r2SCAN+rVV10//rev-vdW-DF2 predicts that CH3C(O)CHC(C)O(ads) → CH3C(O)CHCC(ads) + O(ads) on Si-terminated CoSi2(111) (remark: the same calculation in rev-vdW-DF2 missed its lab check; the surface itself rearranges) has a forward activation barrier from the adsorbed reactant of 0.84 eV. B2GP-PLYP-D3(BJ)//ωB97X-D3(BJ) predicts that the gas-phase dissociative electron attachment e⁻ + NSi2H6 → SiH3NSiH2⁻ + H (parent molecule: disilylaminyl radical) (remark: not checked against measurements) has an E_th (thermochemical, 0 K) of 0.67 eV. r2SCAN + T-matrix and Boltzmann transport predicts that Li in an interstitial position (Li(i)) in zinc-blende BP (q = +1, defect density 1×10²⁰ cm⁻³, without phonon-carrier scattering) (remark: this method missed its lab check on dopants that give free carriers) has a lattice thermal conductivity (LTC) at T = 200 K of 658 W/(m K), a lattice thermal conductivity (LTC) at T = 400 K of 259 W/(m K) and a lattice thermal conductivity (LTC) at T = 600 K of 165 W/(m K). PBEsol at r2SCAN's lattice predicts that interstitial H in HfSiO4 (I41/amd) (charge -1, C2h symmetry, local vibrational mode: the highest of 2) (remark: rough, as the stretch pulls hard on its neighbours) has a harmonic frequency of 2182 cm⁻¹. B2GP-PLYP-D3(BJ)//ωB97X-D3(BJ) predicts that MoF5Cl → MoF5 + Cl (gas phase) (remark: not checked against measurements) has a BDE at 0 K of 2.16 eV. PBEsol ΔSCF on r2SCAN+rVV10 geometries predicts that an Al atom (in C3H8AlO2; bonded to 2 O, and to 2 O of the surface) of the adsorbed product of the step O-AlMe(OiPr)* + H2O → O-Al(OH)(OiPr)* + CH4 (earlier: AlMe2(OiPr) monomer binds at O-H and loses Me as CH4) on amorphous InGaZnO4 with 6.9 OH per nm² (coverage 0.86 per nm²) (remark: its lab check passed, but had no case like this; one small patch, and a learned potential made the glass; the surface is metastable, as it has a lower form; its calibration, in a metal, may not carry over; the product may have lower forms) has an Al 2p3/2 core-level binding energy (CLBE, from the surface's pre-adsorption vacuum level, aligned to one measured peak) of 78.43 eV. a collision-limit estimate on ωB97M(2)//PBE0-D3(BJ) predicts that the gas-phase reaction ZnCl(NiPr2) → ZnCl + NiPr2 (remark: not checked against measurements) has an upper limit of log10 k∞ (k∞ in s⁻¹) at 200 °C of -15.1, an upper limit of log10 k∞ (k∞ in s⁻¹) at 300 °C of -9.3 and an upper limit of log10 k∞ (k∞ in s⁻¹) at 400 °C of -5.1. ωB97X-D3(BJ) predicts that the silyl-transfer reaction B(CH3)3 + SiH4 → CH3B(CH3)SiH3 + CH4 in the gas phase has a length of the new boron–silicon bond in the first reaction product of 2.03 Å, a Mayer bond order of the new B-Si bond in the first product of 0.97, a Hirshfeld charge q(B) in the first product of 0.11 e, a distance between the newly bonded H and C atoms in the second product of 1.10 Å and a Mayer bond order of the new H-C bond in the second product of 1.00. DFT-PBEsol predicts that Ga incorporated on the In sublattice (GaIn) in zinc-blende InAs (neutral charge state) (remark: the host's gap nearly or wholly closes in this functional) has a Ga self-force constant (same in all directions) of 7.6 eV/Å². DFT-r2SCAN predicts that the tetragonal P42/nmc phase of HfO2 with 6.25% Ce on cation sites, the dopants filling neighbouring cation planes one after another, planes normal to the polar phase's c axis (no external stress, supercell composition Hf30Ce2O64) (remark: the same calculation in r2SCAN+rVV10 missed its lab check) has an E − E_Pca2_1 of 66.6 meV per formula unit. RPBE//rev-vdW-DF2 gives the reaction SiClCH3* → CH3* + SiCl* on Ni-terminated δ-Ni2Si(100) (axes b < a < c) a forward activation barrier from the adsorbed reactant of 0.77 eV. r2SCAN-D4//ωB97X-D3(BJ) predicts that the gas-phase DI channel e⁻ + SO2Cl2 → 2e⁻ + SO2Cl⁺ + Cl (remark: not checked against measurements) has an E_th (thermochemical, 0 K) of 12.49 eV. DD-PBE0 gives interstitial N2 in a-InGaZnO with In:Ga:Zn = 1:1:4 (E_F at the CBM, relative to N2 gas) (remark: a learned potential made the glass; not checked against measurements; without dispersion) a standard deviation of the formation energy across sites adjacent to voids in charge state 0 of 0.36 eV. r2SCAN+rVV10 predicts that the reaction (O)2GaMe* + H2O → (O)2Ga(OH)* + CH4 (co-reactant's ligand exchange; following O-H* + GaMe3 → O-GaMe2* + CH4 and then O-H* + O-GaMe2* → (O)2GaMe* + CH4; the grafted Ga is bonded to two O and two OH of the surface) on (010)-oriented β-Ga2O3 with a hydroxylated surface, 5.8 terminal and 5.8 bridge-bonded OH per nm² (surface cell area 1.37 nm²) (remark: not checked against measurements) has an E_ads before reaction (negative = bound) of -1.21 eV, an E(separated products) − E(separated reactants) of -0.51 eV, a reaction energy for the lowest-energy site found, between separated reactants and separated products of -0.86 eV, an E_rxn with the gaseous product still adsorbed, relative to the separated reactants of -0.77 eV and a product desorption energy of 0.27 eV. scalar-relativistic r2SCAN predicts that an isolated pair of neutral In and Sn atoms (lowest electronic state found, spin-unrestricted) has a ⟨S²⟩ value at R = 0.8 Å of 0.76, a ⟨S²⟩ value at R = 0.9 Å of 0.75, a ⟨S²⟩ value at R = 1 Å of 0.76, a ⟨S²⟩ value at R = 1.1 Å of 0.76, a ⟨S²⟩ value at R = 1.2 Å of 0.76 and a ⟨S²⟩ value at R = 1.3 Å of 0.76. RPBE on r2SCAN geometries predicts that Si substituting for Ti in amorphous TiSi (average over sites) (remark: not checked against measurements; a learned potential made the glass; some hops differ from the host atom's; sites were chosen for an easy hop of the host's atom) has a binding energy to a neighboring Ti vacancy (positive = attractive) of -0.22 eV and an E_a(vacancy hop) − E_a(Ti self-hop), from barrier difference minus vacancy binding of -0.27 eV.